Task: estimate the MACE-MPA-0 (machine-learned potential) result for MnCoPtNi9 (P4mm).
Answer: bulk modulus 205 GPa

Task: estimate the DFT (PBE) result for MnZnF4 (Cmmm).
Answer: energy of formation -2.33 eV per atom

Q: What does DFT (PBE) give for B20 CoSi (+1% [001] uniaxial strain)?
A: The energy relative to the unstrained cell is 0.900 meV/atom and the uniaxial stress, positive in tension is 2.723 GPa.

Q: What does HSE06 hybrid DFT give for YScO3 (P6_3/mmc)?
A: The calculated band gap is 4.89 eV.
In the lab, YScO3 (phase not stated) shows a band gap of 5.8 eV (film, co-sputtered on Ge).